DFT results

Task: estimate the r2SCAN result for a Ga atom (neighbours O at 1.86, 1.86, 1.86 and 2.02 Å; nearest metal Zn at 2.75 Å; 1.96 Å from the defect) at an O vacancy (charge +1; the missing O was bonded to 3 Ga and 1 Zn; nearest metals Ga at 1.7 Å, Ga at 2.0 Å, Ga at 2.4 Å, Zn at 2.6 Å and Ga at 3.6 Å) in a-In–Ga–Zn–O with cation ratio In:Ga:Zn = 1:4:1 (remark: not checked against measurements; a learned potential made the glass; this method's Ga and In couplings were 30 to 70% too small in two measured radicals; the isotropic part lacks core polarization; this form is never the stable one in HSE06).
Answer: isotropic ⁶⁹Ga hyperfine coupling 307 MHz, principal ⁶⁹Ga hyperfine value (smallest in size) 285 MHz, principal ⁶⁹Ga hyperfine value (middle in size) 287 MHz and principal ⁶⁹Ga hyperfine value (largest in size) 349 MHz

Q: What does rev-vdW-DF2 give for an adlayer of atomic H on Al/Ni-terminated NiAl(110) (0.94 nm² cell)?
A: The work function (8.5 per nm²) is 4.46 eV, the mean Bader charge per adsorbate (8.5 per nm²) is -0.43 e, the work function (10.7 per nm²) is 4.58 eV, the mean Bader charge per adsorbate (10.7 per nm²) is -0.47 e, the work function (12.8 per nm²) is 4.63 eV and the mean Bader charge per adsorbate (12.8 per nm²) is -0.48 e.

Task: estimate the PBE0-D3(BJ)//ωB97X-D3(BJ) result for the gas-phase dissociative ionization e⁻ + SnHMe2 → SnMe2 + H⁺ + 2 e⁻ (remark: not checked against measurements).
Answer: thermochemical threshold energy at 0 K 15.58 eV

Task: estimate the transition-state theory on CCSD(T)//PBE0-D3(BJ) result for the gas-phase reaction ZrCl3(NiPr2) → ZrCl3(NHiPr) + propene (remark: not checked against measurements).
Answer: log10 of the high-pressure rate constant in s⁻¹ (200 °C) -16.8, log10 of the high-pressure rate constant in s⁻¹ (300 °C) -11.4 and log10 of the high-pressure rate constant in s⁻¹ (400 °C) -7.5

Task: estimate the HSE06 on r2SCAN+rVV10 geometries result for a free-standing Hf0.5Zr0.5O2 slab (parent phase: non-polar orthorhombic Pbcn, orientation: (010), cation layers: 5) (indexed on a 4.9 × 5.7 × 5.2 Å cell, Hf and Zr in alternate planes, bare) (remark: not checked against measurements; the k-mesh can miss a band edge).
Answer: electron affinity (from the bulk band edge, face with the higher vacuum level) 2.40 eV and electron affinity (from the bulk band edge, face with the lower vacuum level) 2.17 eV

Q: What does r2SCAN with a full core hole give for an O atom (neighbours Zn at 1.90 Å (which has 4 O), Zn at 2.04 Å (5 O), In at 2.09 Å (5 O), Zn at 2.22 Å (5 O)) in amorphous In-Zn oxide (In:Zn = 1:3) (defect-free, quenched sample 2, 1 eV broadening, energy scale calibrated to ZnO's measured peak) (remark: such values missed their lab check; a learned potential made the glass)?
A: The onset of the O K-edge absorption (where the cross-section reaches 0.25 Mb) is 531.66 eV, the centroid of the O K-edge absorption (over 528 to 548 eV) is 538.52 eV, the peak energy of the O K-edge absorption (1st of 2 peaks) is 533.4 eV and the peak energy of the O K-edge absorption (2nd of 2 peaks) is 538.9 eV.

Task: estimate the DD-PBE0 result for Cl on O's site in amorphous In-Ga-Zn oxide (In:Ga:Zn = 1:2:1) (at an O site originally bonded to Ga at 1.84 Å, Ga at 1.87 Å, Zn at 2.33 Å) (remark: a learned potential made the glass; not checked against measurements; one site in one model).
Answer: transition level below conduction band (+1/-1) -0.44 eV

Q: What does DD-PBE0 on r2SCAN+rVV10 geometries give for perovskite SrHfO3 with 1 Al and 1 Ta both substituting for Hf per 8 formula units (lowest arrangement found, stress-free, space group P-1) (remark: not checked against measurements)?
A: The calculated band gap is 5.49 eV.

Q: What does r2SCAN ΔSCF on r2SCAN+rVV10 geometries give for a C atom (in C13H17HfO4; bonded to H, 2 C and Hf; C-C 1.48 to 1.54 Å, C-Hf 2.29 Å) of the adsorbed product of the step O-Hf(MeCp)2(OMe)* + O3 → O-Hf(MeCp)(OMe)(MeCpO3)* (earlier: Hf(MeCp)2Me(OMe) binds at O-H and loses Me as CH4) on hydroxylated α-cristobalite SiO2(101) (single silanols, 4.9 OH/nm²) (coverage 0.61 per nm²) (remark: not checked against measurements; the product may have lower forms)?
A: The core-level C 1s binding-energy shift (relative to C bonded to H, 2 C and Hf in gaseous Hf(MeCp)2Me(OMe), 1.42, 1.42 and 2.50 Å from its heavy neighbours) is -0.56 eV, the initial-state part of the C 1s shift (relative to C bonded to H, 2 C and Hf in gaseous Hf(MeCp)2Me(OMe), 1.42, 1.42 and 2.50 Å from its heavy neighbours) is 0.07 eV and the final-state (screening) part of the C 1s shift (relative to C bonded to H, 2 C and Hf in gaseous Hf(MeCp)2Me(OMe), 1.42, 1.42 and 2.50 Å from its heavy neighbours) is -0.63 eV.

Task: estimate the r2SCAN result for an O atom (bonded to 1 In, 1 Ga and 1 Zn; 3.54 Å from the defect) at interstitial H (charge -1; as H on metal; nearest metals In at 1.7 Å, Zn at 2.7 Å, In at 2.7 Å, Zn at 3.9 Å and Ga at 3.9 Å) in amorphous InGaZnO4 with a low mass density of 5.53 g cm⁻³ (remark: such values missed their lab check; a learned potential made the glass; usually not the lowest form at this charge; includes a lasting rearrangement of the glass).
Answer: quadrupole coupling C_Q of ¹⁷O 4.82 MHz and field-gradient asymmetry η 0.44

Task: estimate the RPBE//rev-vdW-DF2 result for the loss of one H atom from adsorbed CH3CH(CH3)CH(CH3)CH3 to the Ru(10-15) surface, leaving CH3CH(CH3)C(CH3)CH3* and H* (remark: the reactant is unbound in this method, so this means little).
Answer: activation barrier from the adsorbed reactant 0.80 eV

Task: estimate the harmonic transition-state theory on r2SCAN+rVV10//rev-vdW-DF2 result for MoO2Br2* → MoOBr2* + O* on the Si-terminated tetragonal MoSi2(112) surface (remark: the same calculation in rev-vdW-DF2 missed its lab check on barriers).
Answer: log10 of the forward rate constant in s⁻¹ (200 °C) 12.6, log10 of the forward rate constant in s⁻¹ (300 °C) 12.6, log10 of the forward rate constant in s⁻¹ (400 °C) 12.6, log10 of the backward rate constant in s⁻¹ (300 °C, per site at unit coverages) 5.6 and log10 of the reaction probability per collision from the gas (300 °C) 0.0

Task: estimate the rev-vdW-DF2 result for one iridium atom incorporated on the titanium sublattice of C54-type TiSi2 at 1.0 Å below the silicon-terminated (111) face (axes a < b < c) (remark: the clean surface is partly reconstructed).
Answer: height of Ir above the clean surface's top atoms -1.23 Å, displacement of Ir from the lattice site 0.27 Å, distance from Ir to the nearest Si 2.42 Å, Bader charge of Ir -1.47 e and largest displacement of a host atom 0.23 Å

Q: What does PBEsol give for TiO2 in the anatase structure with Ti-site substitution of 1 Si per 8 f.u. ((001) film at -2% biaxial strain, space group P-42m, the ideal anatase cell's axes a ≤ b) (remark: not checked against measurements)?
A: The lattice constant a is 3.654 Å, the lattice constant b is 3.654 Å, the lattice constant c is 9.764 Å and the volume per formula unit is 32.59 Å³.

Q: What does PBEsol on r2SCAN geometries give for the point defect Ni_{i} in TaN (P-6m2, hexagonal) (remark: not checked against measurements)?
A: The solution energy (against bulk Ni) is 6.30 eV.

Q: What does r2SCAN+rVV10 give for the H-terminated Si(111) surface, one H atop each top Si atom, after Cl substitution of 2.6 H nm⁻² (1.15 nm² cell) (remark: from a provisional projection)?
A: The mean ICOHP of the intact back bonds to Si before the modification (surface Si bonded to 1 Cl of the added atoms) is -5.55 eV and the mean ICOHP of the intact back bonds to Si after the modification (surface Si bonded to 1 Cl of the added atoms) is -5.56 eV.

Task: estimate the HSE06 result for F_O in amorphous In-Ga-Zn-O (In:Ga:Zn = 1:3:2) (at an O site originally bonded to Ga at 1.85 Å, In at 2.09 Å, In at 2.09 Å) (remark: a learned potential made the glass; not checked against measurements; one site in one model).
Answer: reaction energy of filling the O vacancy (negative if favourable) (from ½F2, charge 0 when empty and +1 when filled, Fermi level at the conduction band minimum) -3.87 eV and reaction energy of filling the O vacancy (negative if favourable) (from ½F2, charge +2 when empty and +1 when filled, Fermi level at the conduction band minimum) -4.08 eV

Task: estimate the HSE06 on r2SCAN geometries result for an O atom (bonded to 1 In and 2 Ga at 1.88 to 2.15 Å) in a-In–Ga–Zn–O with cation ratio In:Ga:Zn = 2:1:1 (defect-free, quenched sample 5) (remark: such values missed their lab check; a learned potential made the glass).
Answer: quadrupole coupling C_Q of ¹⁷O 4.56 MHz

Task: estimate the RPBE//rev-vdW-DF2 result for W(cyclo[CCHCHCHCHCH])(C6H6) on W(110) (remark: the same calculation in rev-vdW-DF2 missed its lab check).
Answer: formation energy (against W(s), CH4(g) and H2(g)) 13.71 eV

Q: What does r2SCAN ΔSCF give for C on N's site next to C on N's site in β-Si3N4 (P63/m) (charge 0, on the N site with 3 Si at 1.73 Å, atom: Si with 3 N at 1.72 to 1.74 Å and 1 C at 1.88 Å, 1.9 Å from the defect) (remark: such values missed their lab check; the frozen core may make Si's shifts 10 to 20% too large)?
A: The core-level Si 2p binding-energy shift (relative to the perfect crystal) is -0.42 eV, the initial-state part of the Si 2p shift (relative to the perfect crystal) is -0.28 eV and the final-state (screening) part of the Si 2p shift (relative to the perfect crystal) is -0.14 eV.

Q: What does r2SCAN+rVV10 give for GaN, layered hexagonal, buckling suppressed by constraint, cation-site dopants Sr (8.33%) and Sn (8.33%) (stress-free, one quasi-random Ga40Sr4Sn4N48 cell)?
A: The effective coordination number of N is 3.4 and the mean bond length of N is 1.979 Å.

Q: What does HSE06 give for the point defect P_{O} in cubic In2O3 (net spin 1 μB at charge +4 and 0 μB at charge +3) (remark: it has rearranged away from the named sites; one charge is never the lowest (negative U); the host also self-traps holes; such energies were too low in their lab check)?
A: The vertical emission energy if radiative (hole capture at charge +3) is 0.28 eV and the vertical photoionization energy (hole release from charge +4) is 2.17 eV.

Task: estimate the r2SCAN+rVV10 result for antipolar orthorhombic Pbca HfO2 (clamped to the polar phase's (001) plane at +2% biaxial strain, in its own lowest orientation).
Answer: effective coordination number of Hf 6.8, mean bond length of Hf 2.148 Å, effective coordination number of O 3.4 and mean bond length of O 2.146 Å

Q: What does ωB97X-D3(BJ) give for gaseous Mo(OSi(OH)(OSiH3)2)Cl4?
A: The dipole moment is 2.38 D.